DFT results

RPBE on r2SCAN+rVV10 geometries run on single Au atom on suspended pristine single-layer 1H-WSe2, 2% biaxial tension applied (remark: the same calculation in r2SCAN+rVV10 missed its lab check) finished: binding strength at the deepest site, measured from the isolated atom (positive if bound) = 0.26 eV, energy at the top of the pass-through barrier, relative to the atom far from the sheet = 3.58 eV
transition-state theory on rev-vdW-DF2//r2SCAN+rVV10 run on SiOCH model surface of methylated a-SiO2 (2.8 Si-CH3/nm², 1.4 OH/nm²), reaction OH* + nPrCOOH → C4H7O2* + H2O (nPrCOOH = butanoic acid), 1.45 nm² surface unit cell, gas-phase pressure of 10 Pa (remark: this method missed its lab check on sticking probabilities; one patch of a glass that a learned potential made; the slab may have a lower form) finished: Arrhenius activation energy referenced to the adsorbed state at 250 °C = 0.76 eV, log k (base 10, k in s⁻¹) for the surface reaction from the adsorbed state at 250 °C = 4.8, log10 kr (reverse reaction, kr in s⁻¹) at 250 °C = 8.7, log10 of the reactive sticking probability at 250 °C = -5.3
HSE06 on r2SCAN+rVV10 geometries run on orthorhombic Pca2_1 Hf0.5Zr0.5O2 with Y and Ti on 12.5% and 6.25% of the cation sites and compensating V_O on 3.12% of the O sites, zero stress, one Hf13Zr13Y4Ti2O62 SQS supercell, coherent switching path through the t-phase (remark: not checked against measurements; the reversed state isn't stable) finished: barrier height to the tetragonal (t) phase = 31.4 meV per formula unit
r2SCAN+rVV10 run on wurtzite AlN with Sr on 12.5% of the cation sites and Ge on 12.5% of the cation sites, stress-free, one quasi-random Al36Sr6Ge6N48 cell finished: mean Bader charge on Al atoms = 2.49 e, mean Bader charge on Ge atoms = 2.02 e, mean Bader charge on Sr atoms = 1.41 e, mean Bader charge on N atoms = -2.30 e
rev-vdW-DF2 run on 4-layer WSe2 slab with stacking order AbA-BcB-AbA-BaB, stacking listed bottom to top, anions in uppercase (remark: not checked against measurements) finished: atom-averaged electrostatic potential of layer 2 minus that of layer 1 (counting from the bottom) = -40.9 mV, atom-averaged electrostatic potential of layer 3 minus that of layer 2 (counting from the bottom) = 50.7 mV, atom-averaged electrostatic potential of layer 4 minus that of layer 3 (counting from the bottom) = -9.2 mV
ωB97X-D3(BJ) (ωB97X-V for some structures) run on reactant complex of the gas-phase oxygen transfer Ru(C6H6) + N2O → RuO(C6H6) + N2, 2S+1 = 3 finished: entropy difference ΔS vs. free reactants (298 K, 1 bar) = -138.7 J/(mol K)
r2SCAN meta-GGA run on amorphous InGaZnO4 of low density (5.53 g/cm³), O atom (neighbours Ga at 1.96 Å (which has 5 O), Zn at 1.96 Å (4 O), In at 2.17 Å (5 O), In at 2.22 Å (5 O); 2.54 Å from the defect) at interstitial H (charge -1; as H on metal; nearest metals In at 1.9 Å, In at 2.0 Å, Zn at 2.2 Å, Ga at 3.2 Å and Zn at 3.3 Å) (remark: not checked against measurements; a learned potential made the glass; usually not the lowest form at this charge; without the cell's charged background, about 0.2 eV higher per unit of positive charge; with the core hole its sign may differ) finished: O 1s BE shift (initial state only) vs. mean O BE of the defect-free film = -0.12 eV, initial-state O 1s core-level binding energy shift relative to the same atom in the defect-free structure = -0.54 eV
PBE0-D3(BJ)//ωB97X-D3(BJ) run on gaseous PEt3, name: triethylphosphine (remark: not checked against measurements) finished: adiabatic ionization energy = 7.30 eV
transition-state theory on r2SCAN+rVV10 run on bare TiSi2(001) in the C54 phase, reaction MoO2Cl2 → MoOCl2* + O* at a full inhibitor layer of ethanol (bound by EtOH → C2H5O* + H*; 5.1 per nm²), 1.57 nm² surface unit cell, gas-phase pressure of 10 Pa (remark: not checked against measurements; from a constrained structure, not a true saddle; the inhibitors move aside, over an unknown barrier; the slab has a lower form; the top may be a constrained point on the way into the layer; with estimated vibrations) finished: base-10 logarithm of the Arrhenius A factor for reaction from the adsorbed precursor state in s⁻¹ at 400 °C = 12.1, log k (base 10, k in s⁻¹) for the surface reaction from the adsorbed state at 400 °C = 9.8
r2SCAN+rVV10 run on Sr-doped, O-deficient tetragonal Hf0.5Zr0.5O2 (P42/nmc) with Sr on 3.12% of cation sites and compensating vacancies on 1.56% of O sites, film constrained in plane to the (111) net of the polar phase, biaxially strained by +2%, own lowest-energy orientation, alloy modeled by one Zr16Hf15SrO63 SQS (remark: the tetragonal cell is distorted, and is tetragonal only on average) finished: effective coordination number of Sr = 7.5, average bond distance of Sr to its bonded neighbors = 2.498 Å, effective coordination number of Hf = 6.4, average bond distance of Hf to its bonded neighbors = 2.131 Å, effective coordination number of Zr = 6.4, average bond distance of Zr to its bonded neighbors = 2.145 Å
harmonic transition-state theory on rev-vdW-DF2 run on elementary step *AlCl + *H → *Al + *HCl on the Al-terminated (100) surface of RuAl (remark: this method missed its lab check on barriers; the path may rise further; only an estimate, as no saddle converged) finished: log10 of the site-normalized forward rate constant in s⁻¹ at unit coverages, 200 °C = -4.6, log10 of the site-normalized forward rate constant in s⁻¹ at unit coverages, 300 °C = -1.3, log10 of the site-normalized forward rate constant in s⁻¹ at unit coverages, 400 °C = 1.0
PBE0-D3(BJ) run on gaseous Mo(N(CH3)2)4 finished: Mo-N bond length (central atom to ligand) = 1.933 Å, IAO partial charge of the central Mo atom = 1.11 e, Bader charge of the central Mo atom = 1.90 e
r2SCAN meta-GGA run on O at the asymmetric 22° grain boundary (10 -9 -1 7)/(5 -11 6 7) in hcp Ru, lowest arrangement found, 3.37 solute atoms per nm² (remark: not checked against measurements; a lower structure may exist) finished: E_seg relative to the most stable site in bulk Ru, averaged per solute atom (negative if bound) = -2.49 eV
r2SCAN meta-GGA run on Si_Cu substitutional defect in amorphous Cu50Ta50, site-averaged (remark: this method missed its lab check; a learned potential made the glass; only 2 sites gave a value; sites were chosen for an easy hop of the host's atom) finished: Q − Q_self for the vacancy hop, with Cu as the self-diffusing atom (barrier difference less binding) = -0.09 eV
DD-r2SCAN + one-dimensional multiphonon theory with HSE06 coupling run on monoclinic ZrO2 [P2_1/c], substitutional Re impurity at the Zr site (Re(Zr)), total spin moment of 2 μB in the +1 charge state and 3 μB in the 0 charge state (remark: a lower electronic state was found; from an extrapolated curve; other routes probably dominate; near or past the s-wave limit, so it only shows fast capture; depends on where the coupling is taken; such values missed their lab check badly, and real capture can be far faster) finished: direct multiphonon-emission cross section for conduction-band electron capture at 300 K, q = +1 = 1.2e-16 cm²
r2SCAN+rVV10 run on hydroxylated wurtzite ZnO(0001) (5.6 bridging OH/nm²), surface Zn atom (bonded to 4 O, and to Cl of the adsorbate; 1.2 Å below the adsorbate-free surface's top heavy atom) beside reacted BCl3 (split into BCl (on O) and 2 × Cl (on Zn)), surface concentration Γ = 0.92 nm⁻² (remark: the slab has an unscreened polarization field; other products may be lower) finished: min. Zn-O bond distance = 1.99 Å, longest Zn-O bond distance = 2.10 Å, Zn(surface)-Cl(adsorbate) bond distance = 2.61 Å
r2SCAN+rVV10 run on InN (0001) face covered with adsorbed hydrogen, reaction GaCH3(g) + H* → GaH(CH3)* (insertion in a surface bond) at a surface In atom, 3/4 ML H, 1.30 nm² supercell finished: Ga-In bond length of the newly formed bond in the product = 2.66 Å, Ga-H bond length of the newly formed bond in the product = 1.55 Å
DFT (PBEsol) run on antipolar orthorhombic Pbca HfO2 with a carbon cation fraction of 3.12%, zero external stress, random alloy modelled by one Hf31CO64 SQS (remark: not checked against measurements) finished: energy above the polar orthorhombic phase (Pca2_1) = -12.8 meV per formula unit
harmonic transition-state theory on RPBE//rev-vdW-DF2 run on Al(CH3)2(a) → Al(CH3)(a) + CH3(a), Al3Sc(111), Al/Sc termination finished: log10(kf/s⁻¹) at 200 °C = 3.2, log10(kf/s⁻¹) at 300 °C = 4.8, log10(kf/s⁻¹) at 400 °C = 5.9, log₁₀(k_−1/s⁻¹), reverse step, per site with θ = 1 for each reacting adsorbate, T = 300 °C = 5.4
rev-vdW-DF2 run on BHF* → BH* + F* on Ir(211) (remark: not checked against measurements) finished: ΔE_rxn (species adsorbed separately) = -0.17 eV
r2SCAN+rVV10 run on orthorhombic Pca2_1 Hf0.5Zr0.5O2 with Y and Ga on 6.25% and 6.25% of the cation sites and compensating V_O on 3.12% of the O sites, zero external stress, random alloy modelled by one Hf14Zr14Y2Ga2O62 SQS finished: mean Bader charge on Y atoms = 2.25 e, mean Bader charge on Hf atoms = 2.72 e, mean Bader charge on Zr atoms = 2.68 e, mean Bader charge on Ga atoms = 1.99 e, mean Bader charge on O atoms = -1.36 e
rev-vdW-DF2 run on Cr(CO)6 on the bare NiAl(110) surface, molecularly adsorbed at 1.08 per nm² (remark: at best metastable, as a reacted form is lower in r2SCAN+rVV10) finished: shortest bond from adsorbate C to surface Ni = 1.84 Å
r2SCAN+rVV10//rev-vdW-DF2 run on the reaction AlH(CH3)2* → AlH(CH3)* + CH3* on Al-terminated γ-TiAl(110) (remark: this method puts whole depositions too far uphill; the slab's lower magnetic state isn't used) finished: ΔE_rxn (species adsorbed separately) = 0.14 eV
ωB97M-V//ωB97X-D3(BJ) run on electron-induced dipolar dissociation of gaseous SiClBrI2 into Br⁻ and SiClI2⁺ (remark: not checked against measurements) finished: thermochemical threshold Eth(0 K) = 7.80 eV
r2SCAN meta-GGA run on cubic perovskite SrTiO3, substitutional Mg impurity at the Ti site (Mg(Ti)) finished: d_min(Mg–O), q = 0 = 1.93 Å, displacement of Mg from the lattice site in charge state 0 = 0.21 Å, d_min(Mg–O), q = -2 = 2.02 Å, displacement of Mg from the lattice site in charge state -2 = 0.00 Å
B2GP-PLYP-D3(BJ)//ωB97X-D3(BJ) run on electron-induced loss of a singly charged oxygen cation from gas-phase SiOBr2 leaving neutral SiBr2 and 2 free electrons (remark: not checked against measurements) finished: thermochemical threshold Eth(0 K) = 19.11 eV
DD-PBE0 on HSE06 geometries run on 4H-SiC [P6_3mc], B–B defect pair (B(Si)–B(Si)), 4H polytype, charge -1, spin 1/2, on the hexagonal site of Si and the hexagonal site of Si, about C1 symmetry, nucleus: C with 4 Si at 1.88 to 1.89 Å, 2.95 Å from the atom with the most spin finished: isotropic ¹³C hyperfine coupling constant = 11.5 MHz, b(¹³C) (where A∥ = a + 2b) = 3.64 MHz, N↑ − N↓ in the atom's Voronoi cell = 0.033 electrons
LC-ωPBE-D3(BJ)/SMD//B3LYP-D4 run on Si–H bond-breaking reaction of Si(SiH3)3–H, a cluster model for Si, with F⁻(aq), reactants plus 3 explicit H2O, etchant conc. 1 M, direct non-adduct route (remark: this method missed its lab check) finished: Gibbs energy change ΔG for forming the prereaction complex from the separated reactants at 25 °C = 35.8 kJ mol⁻¹, Gibbs energy of activation Δ‡G from separated reactants (silicon–fluorine bond formation, silicon–hydrogen bond cleavage and hydrogen transfer, T = 25 °C) = 137.1 kJ mol⁻¹, ΔG(separated reactants → product complex) at 25 °C = 14.1 kJ mol⁻¹
LAK + Boltzmann transport with a constant mean free path run on LaRu2P2 [I4/mmm], crystal structure from r2SCAN (remark: not checked against measurements) finished: transverse ordinary magnetoresistance Δρ/ρ0 (three-axis mean, B × mean free path = 100 T·nm) = 0.34 %, transverse ordinary magnetoresistance Δρ/ρ0 (three-axis mean, B × mean free path = 1000 T·nm) = 15 %, longitudinal orbital magnetoresistance Δρ/ρ at Bℓ = 100 T nm, averaged over three axes = 0.15 %, longitudinal orbital magnetoresistance Δρ/ρ at Bℓ = 1000 T nm, averaged over three axes = 7.6 %
r2SCAN+rVV10 run on Sc in place of Al paired with O in place of N at the 180° domain wall on (10-10) in wurtzite AlN, the zigzag inversion boundary IDB*, charge +1, defect at (0.333, 0.667, 0) and (-0.333, 0.333, 0) of the non-polar parent's cell, one defect per 93 Å² of wall finished: smallest Sc bond length, most stable domain-wall configuration = 2.00 Å, Bader partial charge of the scandium atom at its most favorable site at the domain wall = 1.90 e, smallest O bond length, most stable domain-wall configuration = 1.88 Å, Bader partial charge of the oxygen atom at its most favorable site at the domain wall = -1.72 e, shortest bond distance around Sc in the more stable domain = 2.01 Å, Bader charge on Sc in the energetically favoured domain = 1.90 e
harmonic transition-state theory on r2SCAN+rVV10//rev-vdW-DF2 run on dissociation of adsorbed SiH2 into adsorbed SiH and H on Ni/Si-terminated NiSi(010) (b < a < c setting) (remark: the same calculation in rev-vdW-DF2 missed its lab check on barriers; the saddle has no imaginary mode on a rigid slab) finished: log10(kf/s⁻¹) at 200 °C = 11.1, log10(kf/s⁻¹) at 300 °C = 11.4, log10(kf/s⁻¹) at 400 °C = 11.6, log₁₀(k_−1/s⁻¹), reverse step, per site with θ = 1 for each reacting adsorbate, T = 300 °C = 10.0
r2SCAN meta-GGA run on a-InGaZnO (In:Ga:Zn = 3:1:2), In atom (bonded to 6 O; 3.98 Å from the defect) at interstitial H (charge -1; as a hydroxyl; nearest metals Ga at 2.4 Å, In at 2.6 Å, Zn at 2.7 Å, In at 2.7 Å and In at 2.9 Å) (remark: not checked against measurements; a learned potential made the glass; metals trap two of the electrons, and in HSE06 such forms are almost never as stable as charge +1; includes a lasting rearrangement of the glass; without the cell's charged background, about 0.2 eV higher per unit of positive charge; with the core hole its sign may differ) finished: In 1s BE shift (initial state only) vs. mean In BE of the defect-free film = -0.37 eV, initial-state In 1s core-level binding energy shift relative to the same atom in the defect-free structure = 0.02 eV